Simulation summary

Pu2K3SbTe6 (C2/m, No. 12) by HSE06 -> calculated smallest direct gap 1.97 eV
Al5Cr (P6_322, No. 182) by r²SCAN -> Cr 3d partial density of states at the Fermi level per eV per Cr atom 0.88, Al 3p partial density of states at the Fermi level per eV per Al atom 0.14